DFT results

Calculations on cubic cesium lead bromide (+3% shear, axes [110] and [001]) with PBEsol+D3(BJ) (remark: doubtful: the result may have an error that comes from the set-up or the analysis) yield an average electron effective mass of 0.22 m_e. With RPBE, we obtain for TiPdSi2 [Pmc21] (+1% biaxial strain in the (100) plane) a density of states N(E) averaged over approximately EF ± 0.2 eV of 0.416 states/eV per atom. Calculations on Ni2LuGe2 [No. 139] with r2SCAN yield a V/N of 15 Å3/atom. With r2SCAN, we obtain for FeAsCl [No. 31] (at 5 GPa) a calculated lowest direct band-gap energy E_dir of 0.935 eV.